{"formula": "AlSc5N6", "sg": "C2/m", "case": "(100) surface, 9.4 Å film", "xc": "GGA-PBE", "IP [eV]": 3.3}